Within r²SCAN ΔSCF on r²SCAN+rVV10 geometries, a Cl atom (in Cl3MoO; bonded to Mo) of reacted MoOCl4 (split into Cl3MoO (on Cu) and Cl (on Cu)) on pristine Cu(111) (surface coverage 1.14 nm⁻²) (remark: its lab check passed, but had no case like this; other products may be lower; a charge-transfer final state, so the main line may lie higher) is found to have a core-level Cl 2p3/2 binding energy (from the Fermi level, calibrated to one measured line) of 197.63 eV. A Cl atom (in Cl3Sn; bonded to Sn, and to Al of the surface; one of 3 alike) of reacted SnCl4 (split into Cl3Sn (on Al and O) and Cl (on Al)) on bare α-Al2O3(0001) (coverage 0.73 per nm²) was studied in r²SCAN ΔSCF on r²SCAN+rVV10 geometries (remark: its lab check passed, but had no case like this; other products may be lower; less sure, as electrons probably drifted into a level that the hole pulls down), where its core-level Cl 2p3/2 binding energy (from the vacuum level of the adsorbate-free surface, calibrated to one measured line) equals 205.76 eV. A Cl atom (in ClMoO2; bonded to Mo) of the adsorbed product of the step O-H* + MoO2Cl2 → O-MoO2Cl* + HCl on fully OH-functionalized Si(111), one OH per top-layer atom (surface coverage 0.87 nm⁻²) was studied in r²SCAN ΔSCF on r²SCAN+rVV10 geometries (remark: its lab check passed, but had no case like this; an idealized termination; the product may have lower forms; less sure, as electrons probably drifted into a level that the hole pulls down), where its core-level Cl 2p3/2 binding energy (from the vacuum level of the adsorbate-free surface, calibrated to one measured line) equals 204.08 eV. A Cl atom (in C3H7Cl2Si; bonded to Si; accepting an H bond from O; one of 2 alike) of reacted Si(nPr)Cl3 (split into C3H7Cl2Si (on O) and Cl (on Si)) on dried a-SiO2 slab with a free OH coverage of 1.4 nm⁻² and strained Si exposed at the surface (surface coverage 0.69 nm⁻²) was studied in r²SCAN ΔSCF on r²SCAN+rVV10 geometries (remark: its lab check passed, but had no case like this; one small patch, and a learned potential made the glass; the surface is metastable, as it has a lower form; other products may be lower), where its core-level Cl 2p3/2 binding energy (from the vacuum level of the adsorbate-free surface, calibrated to one measured line) equals 205.74 eV. A Cl atom (bonded to Ti; one of 4 alike) of intact adsorbed TiCl4 on TiN(111) covered by 2/3 ML O + 1/3 ML OH, both on the N sites that continue the bulk lattice (surface coverage 1.08 nm⁻²) was studied in r²SCAN ΔSCF on r²SCAN+rVV10 geometries (remark: its lab check passed, but had no case like this; an idealized termination), where its core-level Cl 2p3/2 binding energy (from the Fermi level, calibrated to one measured line) equals 197.91 eV. Within PBEsol ΔSCF on r²SCAN+rVV10 geometries, a Cl atom (bonded to Ru of the surface; one of 3 alike) of reacted SnCl4 (split into Cl3Sn (on O and Ru) and Cl (on Ru)) on O-precovered Ru(0001) (0.25 ML, hcp sites, 2×2) (surface coverage 0.99 nm⁻²) (remark: its lab check passed, but had no case like this; other products may be lower) is found to have a core-level Cl 2p3/2 binding energy (from the Fermi level, calibrated to one measured line) of 198.03 eV. Within PBEsol ΔSCF on r²SCAN+rVV10 geometries, a Cl atom (bonded to Mo, and to Ru of the surface) of intact adsorbed MoO2Cl2 on clean RuAl(110) surface (surface coverage 1.00 nm⁻²) (remark: its lab check passed, but had no case like this; partly dissociated, with a bond stretched by over 18%; at best metastable, as a reacted form is lower) is found to have a core-level Cl 2p3/2 binding energy (from the Fermi level, calibrated to one measured line) of 199.00 eV. Within PBEsol ΔSCF on r²SCAN+rVV10 geometries, a Cl atom (bonded to Si; Cl-Si 2.14 Å; one of 2 alike) of intact adsorbed SiHCl3 on non-crystalline InGaZnO4 carrying 6.9 OH per nm² of surface (surface coverage 0.86 nm⁻²) (remark: its lab check passed, but had no case like this; one small patch, and a learned potential made the glass; the surface is metastable, as it has a lower form; at best metastable, as a reacted form is lower; a bond of the surface opens) is found to have a core-level Cl 2p3/2 binding energy (from the vacuum level of the adsorbate-free surface, calibrated to one measured line) of 203.88 eV. Within RPBE ΔSCF on r²SCAN+rVV10 geometries, a Cl atom (in Cl2MoO; bonded to Mo, and to 2 W of the surface) of the adsorbed product of the step MoO2Cl2 → MoOCl2* + O* on bare W(110) (coverage 0.88 per nm²) (remark: its lab check passed, but had no case like this; the product may have lower forms) is found to have a core-level Cl 2p3/2 binding energy (from the Fermi level, calibrated to one measured line) of 199.00 eV. A Cl atom (in Cl4Ta; bonded to Ta) of the adsorbed product of the step TaCl5 → TaCl4* + Cl* on pristine Ir(111) (surface coverage 0.98 nm⁻²) was studied in PBEsol ΔSCF on r²SCAN+rVV10 geometries (remark: its lab check passed, but had no case like this; the product may have lower forms), where its core-level Cl 2p3/2 binding energy (from the Fermi level, calibrated to one measured line) equals 198.50 eV. A Cl atom (bonded to Nb, and to Rh of the surface; one of 2 alike) of intact adsorbed NbCl5 on pristine Rh(111) (surface coverage 1.01 nm⁻²) was studied in r²SCAN ΔSCF on r²SCAN+rVV10 geometries (remark: its lab check passed, but had no case like this; at best metastable, as a reacted form is lower), where its core-level Cl 2p3/2 binding energy (from the Fermi level, calibrated to one measured line) equals 198.57 eV. Within PBEsol ΔSCF on r²SCAN+rVV10 geometries, a Cl atom (bonded to Si of the surface; one of 2 alike) of reacted HfCl4 (split into Cl2Hf (on N and Si) and 2 × Cl (on Si)) on β-Si3N4 (10-10) surface without adsorbates (surface coverage 0.76 nm⁻²) (remark: its lab check passed, but had no case like this; other products may be lower) is found to have a core-level Cl 2p3/2 binding energy (from the vacuum level of the adsorbate-free surface, calibrated to one measured line) of 205.38 eV.